[HSE06 hybrid DFT] InGaZnO4 (No. 10), Os_Ga center, Ga and Zn ordered in rows, charge +3, spin 1, about Cs symmetry, nucleus: Os with 5 O at 1.76 to 2.06 Å, part of the defect and with the most spin (remark: transition-metal guests' couplings missed their lab check; much of the isotropic part may be the PAW potential's error; the PAW potential made test molecules' isotropic parts too large; the orbital term is left out, and may be large; the isotropic part lacks core polarization; in a test radical the isotropic part was over 25% off the all-electron value): smallest-magnitude principal Os-189 HFCC = -229 MHz, principal value of A(¹⁸⁹Os) of intermediate magnitude = -340 MHz, largest-magnitude principal value of A(¹⁸⁹Os) = -342 MHz
[HSE06 hybrid DFT] diamond cubic Si (Fd-3m), interstitial Os, charge -1, spin 1/2, about D2d symmetry, nucleus: Os with 10 Si at 2.46 to 2.71 Å, part of the defect and with the most spin (remark: transition-metal guests' couplings missed their lab check; much of the isotropic part may be the PAW potential's error; the PAW potential made test molecules' isotropic parts too large; the orbital term is left out, and may be large; the isotropic part lacks core polarization; in a test radical the isotropic part was over 25% off the all-electron value): smallest-magnitude principal Os-189 HFCC = -118 MHz, principal value of A(¹⁸⁹Os) of intermediate magnitude = -118 MHz, largest-magnitude principal value of A(¹⁸⁹Os) = -206 MHz